Computed values

At the r²SCAN+rVV10 level, aluminum cluster (n = 4) on a bare alpha-phase Al2O3(0001) substrate (lowest heaped or upright form) shows a shortest Al-Al distance within the cluster of 2.44 Å, a shortest distance to a surface O atom of 1.84 Å, a net Hirshfeld spin moment on the cluster of 0.0 μB and an adhesion energy against the free cluster frozen in this shape (positive if bound) of 6.52 eV.
According to r²SCAN+rVV10, a 6-atom Al cluster on Ru(0001) (lowest heaped or upright form) has a shortest Al-Al distance within the cluster of 2.44 Å, a shortest distance to a surface Ru atom of 2.45 Å, a net Hirshfeld spin moment on the cluster of 0.0 μB and an adhesion energy against the free cluster frozen in this shape (positive if bound) of 13.94 eV.
According to r²SCAN+rVV10, Al_5 cluster on TiN(111) with O at 100% of the next-layer N sites (lowest flat-lying form) (remark: an idealized termination; the flat form isn't level) has a shortest Al-Al distance within the cluster of 2.54 Å, a shortest distance to a surface O atom of 1.82 Å, a net Hirshfeld spin moment on the cluster of 0.0 μB and an adhesion energy against the free cluster frozen in this shape (positive if bound) of 10.35 eV.
At the r²SCAN+rVV10 level, a 2-atom Al cluster on bare Si(100), with buckled dimers (p(2×2)) (lowest flat-lying form) shows a shortest Al-Al distance within the cluster of 2.67 Å, a shortest distance to a surface Si atom of 2.45 Å, a net Bader charge on the cluster of 2.23 e, a net Hirshfeld spin moment on the cluster of 0.0 μB and an adhesion energy against the free cluster frozen in this shape (positive if bound) of 6.23 eV.
At the r²SCAN+rVV10 level, a 1T-PtSe2-monolayer-supported Al3 cluster (lowest heaped or upright form) shows a shortest Al-Al distance within the cluster of 2.66 Å, a shortest distance to a surface Se atom of 2.47 Å, a net Bader charge on the cluster of 2.83 e, a net Hirshfeld spin moment on the cluster of 0.1 μB and an adhesion energy against the free cluster frozen in this shape (positive if bound) of 3.26 eV.
At the GGA-PBEsol level, a 3-atom Al cluster on a θ-TaN(0001) slab whose next N plane is replaced entirely by NH (lowest flat-lying form) (remark: an idealized termination) shows a shortest Al-Al distance within the cluster of 2.85 Å, a shortest distance to a surface N atom of 1.92 Å, a net Bader charge on the cluster of 4.19 e, a net Hirshfeld spin moment on the cluster of 0.0 μB and an adhesion energy against the free cluster frozen in this shape (positive if bound) of 6.29 eV.
At the r²SCAN+rVV10 level, a 6-atom Al cluster on the bare MgO(100) surface (lowest flat-lying form) shows a shortest Al-Al distance within the cluster of 2.74 Å, a shortest distance to a surface O atom of 1.96 Å, a net Bader charge on the cluster of 0.58 e, a net Hirshfeld spin moment on the cluster of 0.0 μB and an adhesion energy against the free cluster frozen in this shape (positive if bound) of 5.14 eV.
At the r²SCAN+rVV10 level, Al_5 on bare Ge(100)-p(2×2) with tilted (buckled) dimers (lowest flat-lying form) (remark: the flat form isn't level) shows a shortest Al-Al distance within the cluster of 2.70 Å, a shortest distance to a surface Ge atom of 2.53 Å, a net Bader charge on the cluster of 4.17 e, a net Hirshfeld spin moment on the cluster of 0.0 μB and an adhesion energy against the free cluster frozen in this shape (positive if bound) of 11.34 eV.
At the r²SCAN+rVV10 level, a 6-atom Al cluster on the bare GaN(10-10) surface (lowest heaped or upright form) shows a shortest Al-Al distance within the cluster of 2.45 Å, a shortest distance to a surface N atom of 1.92 Å, a net Hirshfeld spin moment on the cluster of 0.0 μB and an adhesion energy against the free cluster frozen in this shape (positive if bound) of 12.31 eV.
At the r²SCAN+rVV10 level, aluminum cluster containing 5 atoms, supported on iridium(111) (lowest flat-lying form) shows a shortest Al-Al distance within the cluster of 2.75 Å, a shortest distance to a surface Ir atom of 2.45 Å, a net Bader charge on the cluster of 6.74 e, a net Hirshfeld spin moment on the cluster of 0.0 μB and an adhesion energy against the free cluster frozen in this shape (positive if bound) of 16.00 eV.
According to r²SCAN+rVV10, a 5-atom Al cluster on monolayer WS2 (lowest flat-lying form) has a shortest Al-Al distance within the cluster of 2.60 Å, a shortest distance to a surface S atom of 2.41 Å, a net Bader charge on the cluster of 1.41 e, a net Hirshfeld spin moment on the cluster of 0.4 μB and an adhesion energy against the free cluster frozen in this shape (positive if bound) of 1.55 eV.
At the r²SCAN+rVV10 level, aluminum cluster containing 4 atoms, supported on platinum(111) (lowest flat-lying form) (remark: the program warned about an electronic state) shows a shortest Al-Al distance within the cluster of 2.80 Å, a shortest distance to a surface Pt atom of 2.39 Å, a net Bader charge on the cluster of 5.69 e, a net Hirshfeld spin moment on the cluster of 0.0 μB and an adhesion energy against the free cluster frozen in this shape (positive if bound) of 15.17 eV.
At the GGA-PBEsol level, Al_4 adsorbed on pristine β-Mo2N(001) (lowest flat-lying form) shows a shortest Al-Al distance within the cluster of 2.90 Å, a shortest distance to a surface N atom of 1.93 Å, a net Bader charge on the cluster of 2.44 e, a net Hirshfeld spin moment on the cluster of 0.0 μB and an adhesion energy against the free cluster frozen in this shape (positive if bound) of 12.05 eV.